Simulation summary

α-quartz SiO2(10-10) with 7.6 vicinal silanols per nm², surface O atom (bonded to H and Si; accepting an H bond from O, donating an H bond to O; 0.3 Å below the surface's top heavy atom; one of 5 alike) | r2SCAN ΔSCF on r2SCAN+rVV10 geometries (remark: its lab check passed, but had no case like this) | O 1s XPS binding energy on the vacuum scale with single-line experimental calibration: 538.90 eV | O 1s chemical shift referenced to the substrate's own O 1s line: 0.79 eV | initial-state component of the O 1s binding energy shift with respect to the substrate line: 0.30 eV | O 1s core-level shift from the substrate line (final-state part only): 0.49 eV